3C-SiC [F-43m], Mn on Si's site, 3C polytype, charge 0, spin 3/2, about Cs symmetry, nucleus: Si with 4 C at 1.85 to 1.89 Å, 3.13 Å from the atom with the most spin
functional: PBEsol on HSE06 geometries
net spin within the atom's Voronoi cell: 0.027 electrons